AgSnGe<sub>2</sub>Te<sub>4</sub> (P2/m) / r2SCAN+rVV10 / formation energy from the elements: -0.09 eV atom⁻¹